First-principles data

| compound | space group | case | functional | remark | result |
|---|---|---|---|---|---|
| tetragonal Ba4IrAu | I4/mcm | - | DFT (r2SCAN) | - | quadrupole coupling size (Ir) 291 MHz; highest NQR line (Ir) 158 MHz; field gradient Vzz (Au) -0.92 ×10²¹ V/m²; field gradient's asymmetry (Au) 0.00; quadrupole coupling size (Au) 12.1 MHz; highest NQR line (Au) 6.06 MHz |
| zinc-blende Ge0.5Si0.5 | - | Au incorporated on the Si sublattice (Au_Si) | DD-RSH-CAM | - | zero phonon line (hole capture at charge -1) 0.61 eV; relaxation energy (hole capture at charge -1) 0.12 eV; mean phonon energy (hole capture at charge -1) 30 meV; emission peak if radiative (hole capture at charge -1) 0.49 eV; emission width at 300 K (hole capture at charge -1) 0.19 eV |
| Sr5Ca3Si4 | Pm | electrons | r2SCAN + SOC | The undoped crystal's own electrons and holes change the coefficient by 10 μV/K or more up to 10¹⁹ per cm³ at 900 K, and the second set's often at heavier doping and lower temperature too. Those values hang on the gap, and on giving electrons and holes the same relaxation time. r2SCAN usually makes a gap too narrow. HSE06 gives these bands a gap of 0.84 eV | highest power factor over relaxation time (with a coefficient of at least 100 microvolt per K, 900 K) 31 ×10¹⁰ W/(m K² s) |
| tetragonal ordered AlSb0.5As0.5 | I-42d | Sb antisite on the Al site (Sb_Al) | DD-RSH-CAM | - | transition level above valence band (+1/0) 1.08 eV; transition level below conduction band (+1/0) 0.83 eV |
| orthorhombic K2NaFeO3 | Cmme | - | r2SCAN + SOC | - | magnetic anisotropy constant 0.0056 MJ/m³; magnetic anisotropy energy 0.0040 meV per magnetic atom |
| monoclinic Bi5In2O12 | C2/m | - | DFT (r2SCAN) | - | elastic constant (C46) -2.2 GPa |
| monoclinic YWN3 | Pm | - | DFT (r2SCAN) | - | rms displacement along one axis at 298 K (Y) 0.067 Å; rms displacement along one axis at 298 K (W) 0.060 Å; rms displacement along one axis at 298 K (N) 0.080 Å |
| tetragonal NbWIr2 | P4/mmm | 193Ir nuclear gamma resonance (NGR) spectrum | DFT (r2SCAN) | - | quadrupole splitting (Ir) 0.20 mm/s; field gradient Vzz (Ir) 1.31 ×10²¹ V/m²; field gradient's asymmetry (Ir) 0.18 |
| hexagonal FeCo5 | P-62m | - | r2SCAN + SOC | - | orbital moments (spins along c, Fe) 0.073 μB; orbital moments (spins along a, Fe) 0.069 μB |
| YPt2Zn | Pnma | - | DFT (r2SCAN) | - | field gradient Vzz (Pt) -13.9 ×10²¹ V/m²; field gradient's asymmetry (Pt) 0.60 |
| KNiNpS3 | Cmcm | - | r2SCAN shifted to the HSE06 gap | - | direct absorption at 589 nm 18 per μm |
| La3AuO | Cmcm | - | r2SCAN+rVV10 | - | plasma frequency 1.89 eV; rms Fermi velocity 2.46 ×10⁵ m/s; resistivity times mean free path 37.1 ×10⁻¹⁶ Ω m²; lowest plasma frequency 1.59 eV; highest plasma frequency 2.28 eV; resistivity times mean free path along best axis 25.4 ×10⁻¹⁶ Ω m² |